First-principles data

Formula, Symmetry, Case, Theory, Remark, Result
fluorine-terminated silicon (100) in the 2×1 reconstruction (one F at each end of every dimer), -, "one impact of a neutral 25 eV Kr atom, θ = 0°, impact point 0.1 Å from the uppermost Si atom, impact parameter 0.59 Å to an F at +1.5 Å and 0.10 Å to an Si at 0 Å relative to the top, T_s = 0 K, depth positive below the highest host atom, negative above", r2SCAN molecular dynamics, "one trajectory, not a mean", projectile depth after 69.9 fs -1.01 Å; projectile depth after 180.5 fs -0.18 Å; projectile depth after 303.5 fs -1.65 Å; projectile depth after 411.5 fs -3.39 Å; projectile depth after 519.5 fs -5.16 Å
amorphous Ga-Zn oxide (Ga:Zn = 5:1), -, "O atom (neighbours Ga at 1.94 Å (which has 4 O), Ga at 1.97 Å (5 O), Ga at 2.07 Å (5 O); 2.23 Å from the defect) at an O vacancy holding one H (charge +1; as H on metal; the missing O was bonded to 3 Ga; nearest metals Ga at 1.8 Å, Ga at 1.8 Å, Ga at 2.0 Å, Zn at 2.9 Å and Ga at 3.0 Å)", HSE06 ΔSCF on r2SCAN geometries, "not checked against measurements; a learned potential made the glass; without the cell's charged background, about 0.2 eV higher per unit of positive charge", oxygen 1s core-level binding energy minus its mean value in the film without defects -0.15 eV
gas-phase reaction V(iPr)4 → VH(iPr)3 + propene, -, -, ωB97M-V//PBE0-D3(BJ), not checked against measurements, "free energy change ΔG for the reaction at 500 K, 1 bar 20 kJ mol⁻¹; free energy change ΔG for the reaction at 700 K, 1 bar -18 kJ mol⁻¹"
aqueous oxidation of the Si-H bond of SiH₂(SiH₃)-H (a cluster model of silicon) by H₂O₂ with HCl, -, "extra explicit H2O: 3, etchant: 1 M and preassociated, oxidation: single-step", B3LYP-D4/C-PCM, this method missed its lab check, Gibbs energy change at 25 °C on going from the structure at the foot of the ωB97M-V barrier to the one at its top 117.7 kJ mol⁻¹
the aqueous cleavage of the Zr-O bond of ZrF3-OZr(OH)3 (a cluster model of ZrO2) by HF with H3O⁺, -, "3 further explicit waters, etchant at 1 mol/L, its parts already together, a path on which the metal first binds the new group", ωB97M-V/SMD//B3LYP-D4, "this method missed its lab check; includes the metal's uptake of water; the metal may hold too few waters; forms with a further bridge, which can be much lower, were left out", "ΔG‡(TS1) vs. separated reactants (Zr–F formation + H transfer, 25 °C) -116.0 kJ mol⁻¹; relative Gibbs energy ΔG of the intermediate (bond uncleaved, incoming non-water group bound to the metal, 25 °C, separated reactants as zero) -180.7 kJ mol⁻¹; Gibbs free energy of TS2 (Zr–O bond cleavage) relative to the separated reactants at 25 °C -140.0 kJ mol⁻¹"
interstitial H in amorphous Sn-Zn-O with an Sn/Zn atomic ratio of 2/1, -, -, HSE06, a learned potential made the glass; probably too shallow; leaves out levels buried in the valence band, "standard deviation over sites of the occupied Kohn-Sham level of H, charge -1 0.13 eV"
bare (111) surface of cubic bixbyite Y₂O₃, -, "etch step *Y + *OH + HCl(g) → *Y-Cl + H2O(g) (HCl turning OH into H2O; once the site has reacted with 1 HCl), cell area 1.94 nm²", transition-state theory on HSE06-D3(BJ)//r2SCAN+rVV10, not checked against measurements, "base-10 logarithm of the reaction rate in s⁻¹ per unoccupied site, starting from the gaseous reactant at 1 Torr and 25 °C 1.2; base-10 logarithm of the reaction rate in s⁻¹ per unoccupied site, starting from the gaseous reactant at 1 Torr and 250 °C 1.9; base-10 logarithm of the reaction rate in s⁻¹ per unoccupied site, starting from the gaseous reactant at 1 Torr and 600 °C 2.4; log₁₀ of the surface reaction rate constant k (s⁻¹) from the adsorbed state at 25 °C 4.4; log₁₀ of the surface reaction rate constant k (s⁻¹) from the adsorbed state at 250 °C 7.7; log₁₀ of the surface reaction rate constant k (s⁻¹) from the adsorbed state at 600 °C 9.4"
Ta₄N₅, I4/m, "Nb_{Ta}, chemical potentials bounded by the elemental phases or spontaneous vacancy formation, competing compounds not considered", PBEsol on r2SCAN geometries, not checked against measurements, "Nb impurity formation energy in the Ta-rich limit, referenced to bulk Nb 0.06 eV; Nb impurity formation energy in the N-rich limit, referenced to bulk Nb -2.78 eV"